Calculated properties

crystal & symmetry & system & functional & result \\
\hline
Gd4Bi2O9 & P-3m1 & - & r²SCAN & largest atomic magnetic moment 6.85 μ_B; E(lowest non-FM order) − E(FM) -4 meV per magnetic atom \\
pyrochlore bismuth tin oxide & - & - & the study of doping limits (r²SCAN, against HSE06's band edges) & n-type doping limit below the conduction band minimum 1.05 eV \\
Ta$_{3}$Ni$_{4}$Be$_{2}$Si$_{2}$ & Immm & - & r²SCAN & shear modulus 126 GPa; Young's modulus 318 GPa \\
Lu$_{6}$Y$_{6}$Ni$_{2}$CuGa$_{3}$Ge$_{6}$(001) surface & P2$_{1}$/m & - & RPBE & non-dissociative N$_{2}$ adsorption energy with the RPBE functional -1.33 eV \\
Mg$_{2}$TiRu$_{2}$ & I4/mmm & - & r²SCAN & bulk modulus B 97 GPa \\
Fe$_{2}$MnSi(211) surface & P4$_{2}$/mmc & - & r²SCAN & specific surface energy 1.72 J m-2 \\
ordered RhIn$_{0.8}$Al$_{0.2}$(510) surface & C2/m & - & r²SCAN+rVV10 & specific surface energy 1.57 J m-2 \\
V$_{2}$W$_{3}$O$_{14}$ & R$\bar{3}$m & - & r²SCAN+rVV10 & V/N 13.6 Å^3/atom \\
Pt2Ag & P-3m1 & (0001) surface, slab: large & r²SCAN & E$_{ad}$ of H using r²SCAN -0.57 eV; r2SCAN E$_{ad}$(OOH) 4.27 eV; r2SCAN adsorption energy of H relative to that of OOH -4.83 eV \\
Rb$_{4}$Hf$_{2}$ZrSn$_{2}$O$_{12}$ & P$\bar{3}$m1 & - & G0W0 from r²SCAN (with r²SCAN's spin-orbit coupling added) & theoretical spin-orbit-corrected G0W0 minimum direct gap 4.65 eV; theoretical difference between the direct and fundamental band gaps (G0W0+SOC) 0.00 eV \\
W3Ni4Pd4 & C2/m & - & r²SCAN & theoretical density 13.68 g/cm^3; energy above the lowest-energy combination of other phases 44 meV per atom; E$_{coh}$ per atom 5.39 eV atom⁻¹; electronic density of states at the Fermi level N(E$_{F}$) 0.59 per eV per atom \\
Zr$_{2}$Sn(210) surface & Pnma & - & r²SCAN & work function Φ 4.09 eV \\